We ran HSE06 on ordered Sc0.5In0.25Al0.25N (P4/mmm) and found that its computed band gap is 1.99 eV. We ran PBE0 on Li3Bi (trilithium bismuthide) (P6_3/mmc) (-0.8% [0001] uniaxial strain) and found that its computed band gap is 1.54 eV. When unstrained Li3Bi (Fm-3m) is measured, the band gap is 0.7 eV (thermal gap). We ran PBE+D3(BJ) on HfSSe (P-3m1) and found that its computed band gap is 0.16 eV. When Rb5AuSb2 (rubidium gold antimonide) (R-3m) (keeping the K5AuSb2 lattice) is calculated with PBE, the computed band gap is 0.96 eV. When chalcopyrite CGSe is calculated with PBEsol+D3, the computed band gap is 0.15 eV. In experiments on CuGaSe2 (I-42d), the band gap is 1.68 eV (chalcopyrite, 300 K). We ran optB88-vdW+U on CuZnO2 (copper zinc oxide) (P3m1) ([1-100], [0001] shear strain component = +3.38%) and found that its computed band gap is 0.00 eV. When rock-salt sodium fluoride ((111) in-plane biaxial strain of -0.75%) is calculated with PBE, the computed band gap is 6.18 eV. Experimentally, unstrained NaF (Fm-3m) has a band gap of 11.5 eV (approximate). When MgSiN2 (P3m1) (at 12 GPa) is calculated with GW (G0W0@PBE), the computed band gap is 3.63 eV. Experimentally, MgSiN2 (Pna21) at ambient pressure has a band gap of 5.6 eV (X-ray emission and absorption).